DFT results

DD-r2SCAN run on α-quartz O₂Si in P3₂21, Sn at the Si position, total magnetic moment 0 μB for q = 0 and 1 μB for q = -1 (remark: the same atoms are lower as another defect; one vibration describes it poorly; other motions may carry the capture; such barriers missed their lab check, and real ones can be far lower) finished: Eb (Marcus), electron capture, q = 0 = 0.02 eV
a collision-limit estimate on PBE0-D3(BJ) run on gas-phase reaction SnBr2 → SnBr + Br (remark: not checked against measurements; spin-orbit coupling is treated only roughly) finished: log10 of an upper bound on the high-pressure rate constant in s⁻¹ at 200 °C = -20.0, log10 of an upper bound on the high-pressure rate constant in s⁻¹ at 300 °C = -13.8, log10 of an upper bound on the high-pressure rate constant in s⁻¹ at 400 °C = -9.4
ωB97X-D3(BJ) run on gas-phase reaction MoCl5 + cyclo[NHSiH2NHSiH2] → Mo(cyclo[NSiH2NHSiH2])Cl4 + HCl, second reactant: a molecular model of a silazane ring of two Si; surface modeled: silicon nitride (remark: a structure keeps a stray imaginary mode) finished: ΔrS(298 K, 1 bar) = -28.5 J/(mol K), ZPE contribution to the enthalpy of reaction = -10.0 kJ/mol
transition-state theory on r2SCAN+rVV10 run on clean copper (111) surface, reaction HfCp(NMe2)3 → Hf(C5H5)(NMe2)2* + NMe2* (HfCp(NMe2)3 = (cyclopentadienyl)tris(dimethylamido)hafnium) at a full inhibitor layer of butylamine (bound by BuNH2 → C4H10N* + ½ H2; 6.1 per nm²), less one molecule per cell,, lateral cell area 1.48 nm², under 10 Pa of gas (remark: not checked against measurements; a surface atom is drawn up, over an unknown barrier; from a constrained structure, not a true saddle; its electronic state is in doubt; the final products' energy is unknown; with estimated vibrations) finished: log10 of the site-normalised net rate (s⁻¹) at 150 °C, parallel reactions not considered = -56.6, log10 of the site-normalised net rate (s⁻¹) at 250 °C, parallel reactions not considered = -46.8, log10 of the site-normalised net rate (s⁻¹) at 350 °C, parallel reactions not considered = -40.2
DD-PBE0 run on interstitial Cl in amorphous In-Ga oxide (In:Ga = 3:1), mean over sites, Fermi level at the conduction band minimum, against ½Cl2 (remark: a learned potential made the glass; not checked against measurements) finished: formation energy of the defect in the -1 charge state = -0.25 eV
PBEsol run on 4H-SiC(0001), with one OH on each top Si atom, band of the Si-C stretch of CH3 bonded to Si (mixed with the rock of CH3 bonded to Si; 2 modes per cell) at the reacting site after the step O-H* + SiMe3(NMe2) → O-SiMe3* + HNMe2, 1.0 nm² cell (remark: an idealized termination; the product may have lower forms) finished: average length of the stretching bonds = 1.867 Å
PBEsol ΔSCF on r2SCAN+rVV10 geometries run on adsorbate-free Rh(111), Mo atom (in F5Mo; bonded to 5 F, and to Rh of the surface) of the adsorbed product of the step MoF6 → MoF5* + F*, coverage = 1.01/nm2 (remark: not checked against measurements; the product may have lower forms; less sure for a transition metal in a compound) finished: Mo 3d5/2 BE shift from Mo with 6 bonded F neighbors in MoF₆ vapor (WF of the adsorbate-free surface added) = -7.37 eV
a collision-limit estimate on ωB97M(2)//PBE0-D3(BJ) run on gas-phase reaction NbEtF4 → NbF4 + Et (remark: not checked against measurements) finished: log10 of an upper bound on the high-pressure rate constant in s⁻¹ at 200 °C = -4.8, log10 of an upper bound on the high-pressure rate constant in s⁻¹ at 300 °C = -0.6, log10 of an upper bound on the high-pressure rate constant in s⁻¹ at 400 °C = 2.4
RPBE//rev-vdW-DF2 run on reaction Ti(C6H6)* → Ti(cyclo[CCHCHCHCHCH])* + H* on N/Ti-terminated TiN(100) finished: energy barrier for the surface reaction from the adsorbed initial state = 1.75 eV
HSE06 on r2SCAN geometries run on InN in P6₃mc, I1 stacking fault on (0001), free-hole density of 2×10²⁰ /cm³ (remark: not checked against measurements) finished: fault energy per unit area = 50.1 mJ/m²
optB88-vdW//rev-vdW-DF2 run on CH₃CH₂C(O)CCCHCHCH* dissociation to CH₃CH₂C(O)CCCHCHC* + H* at the (321) surface of molybdenum (remark: the same calculation in rev-vdW-DF2 missed its lab check) finished: energy barrier for the surface reaction from the adsorbed initial state = 0.63 eV
r2SCAN+rVV10 run on one Bi atom on suspended single-layer 1H-WSe₂ with two vertically aligned Se vacancies, one per face (remark: not checked against measurements) finished: Eb for penetration through the sheet, from the landing site = 3.00 eV